CuPdCl4 (space group P-1) was studied in r2SCAN+rVV10 shifted to the HSE06 gap, where its n(589 nm) at 35° from the b axis equals 2.24 and its refractive index (589 nm, 4° from c) equals 2.51. SrO (space group P6₃/mmc, No. 194) was studied in r2SCAN, where its hole Fröhlich coupling constant equals 3.88 and its polaronic binding energy of a hole equals 239 meV. Within r2SCAN + SOC, Al₂ZnMn (space group I4/mmm, No. 139) is found to have a MAE per unit volume of -0.41 MJ/m³ and a magnetic anisotropy energy (MAE) of -0.14 meV per magnetic atom. Within GW (G0W0@r2SCAN), Ti2Ni2GaSb (space group I-42d) is found to have a theoretical VBM–CBM gap of 0.70 eV.